We ran r2SCAN meta-GGA on a (10-10)-oriented Ba₅Al₅Si surface (space group #187) (2 Ba termination above 2 Al and, on the other side, Al termination above Ba₂Si) and found that its mean surface energy γ is 0.62 J m⁻² and its directionally averaged mean tensile surface stress f is 0.4 N/m.
When a (10-11)-oriented Ba₃In₂Al₃ surface (space group #194) (Ba (out of BaAl) termination above Al (out of BaAl) and Ba and, on the other side, Ba (out of BaAl) termination above Ba, Al (out of BaAl) and Ba) is calculated with r2SCAN meta-GGA, the mean surface energy γ is 0.68 J m⁻² and the directionally averaged mean tensile surface stress f is 0.5 N/m.
We ran r2SCAN meta-GGA on a (100)-oriented LiYbAs surface (space group #62) (Yb termination above Yb and, on the other side, Li termination above As) and found that its mean surface energy γ is 1.22 J m⁻² and its directionally averaged mean tensile surface stress f is 1.6 N/m.
We ran r2SCAN meta-GGA on the (101) surface of Fe2MnGa (space group I4/mmm) (ending in Mn over Fe and, on the other side, ending in Fe over Ga) and found that its mean surface energy γ is 2.01 J m⁻² and its directionally averaged mean tensile surface stress f is 1.9 N/m.
We ran r2SCAN meta-GGA on a (110)-oriented Cu₃SnO₄ surface (space group #8) (half a layer of Cu termination above O) and found that its mean surface energy γ is 0.48 J m⁻² and its directionally averaged mean tensile surface stress f is 0.0 N/m.
We ran r2SCAN meta-GGA on a (110)-oriented Si₇C surface (space group #215) (Si termination above 2 Si and, on the other side, Si₃C termination above Si) and found that its mean surface energy γ is 1.46 J m⁻² and its directionally averaged mean tensile surface stress f is 0.6 N/m.
When a (0001)-oriented Y₃ScAl₈ surface (space group #160) (Y termination above Al, Y, 3 Al and Sc and, on the other side, 3 Al termination above Y and Al) is calculated with r2SCAN meta-GGA, the mean surface energy γ is 1.37 J m⁻² and the directionally averaged mean tensile surface stress f is 1.3 N/m.
We ran r2SCAN meta-GGA on a (110)-oriented Yb₂MgSi₂ surface (space group #127) (2 Mg termination above Yb and, on the other side, Yb termination above Si) and found that its mean surface energy γ is 1.23 J m⁻² and its directionally averaged mean tensile surface stress f is 0.4 N/m.